First-principles data

1. W2PtGa5 intermetallic (P4/mmm): PET-OMat-S (machine-learned potential) E_form 0.13 eV/atom
2. sulvanite Cu3VS4 (P-43m): GGA-PBE total (electronic + ionic) dielectric constant 7.5
3. ZnMnSeS (P3m1), (0001)-plane biaxial strain: +1.6%: GGA-PBE maximum spin magnetic moment on a single atom 4.266 μB, strain energy per atom 3.195 meV per atom, mean in-plane stress σ_∥ (positive = tensile) 1.517 GPa
4. titanium niobium nitride (Ti2NbN3) (Immm), (100)-plane biaxial strain: +2%: PW91 DOS near E_F (about ±0.2 eV) 0.454 states/eV per atom, strain energy per atom 14.10 meV per atom, mean in-plane stress σ_∥ (positive = tensile) 10.61 GPa
5. magnesium nickel selenide (MgNiSe2) (Cm): GGA-PBE E_form -0.60 eV/atom
6. tin cadmium zinc oxide (SnCdZn2O4) (Pm): GGA-PBE calculated minimum direct band gap 1.282 eV
7. YTaBr7F (P1): SevenNet-l3i5+D3(BJ) (machine-learned potential) bulk modulus 12 GPa
8. Ni4GeSi (P-6m2), pressure: 3 GPa: PET-OMat-S (machine-learned potential) volume per atom 11.2 Å^3/atom